Calculated properties

crystal & symmetry & method & ΔE$_f$ [eV atom⁻¹] \\
\hline
Pd$_6$Cu$_2$Ge & C2/m & r2SCAN & -0.2 \\